Computed values

Task: estimate the r2SCAN result for the (100) surface of LuAlO3 [Pnma] (ending in 2 O over Lu, from the bulk band edges).
Answer: conduction band minimum below the vacuum level 0.3 eV